Computed values

Calculations on rhombohedral SrMg<sub>3</sub>In [R3m] with r²SCAN yield a calculated band gap of 0.0 eV. With r²SCAN, we obtain for orthorhombic SrInAlO<sub>4</sub> [Pnma] a calculated band gap of 3.2 eV. With HSE06, we obtain for monoclinic Sr<sub>3</sub>VSb<sub>3</sub> [C2/m] a calculated band gap of 0.0 eV. Calculations on Tl4Sb4TeS7 [R3m] with G0W0 with spin-orbit coupling yield a calculated band gap of 0.9 eV.